First-principles data

With r2SCAN, we obtain for an In atom (bonded to 5 O; 2.80 Å from the defect) at an O vacancy holding two H (charge +2; as one H on metal and a hydroxyl; the missing O was bonded to 1 In and 2 Ga; nearest metals Ga at 1.9 Å, Ga at 2.1 Å, In at 2.3 Å, Zn at 2.9 Å and Zn at 3.1 Å) in amorphous InGaZnO4 (remark: not checked against measurements; a learned potential made the glass; includes a lasting rearrangement of the glass; without the cell's charged background, about 0.2 eV higher per unit of positive charge; with the core hole its sign may differ) an initial-state In 1s core-level shift (CLS) from the mean In binding energy in the defect-free film of 0.26 eV and an initial-state In 1s core-level binding energy shift relative to the same atom in the defect-free structure of 0.00 eV.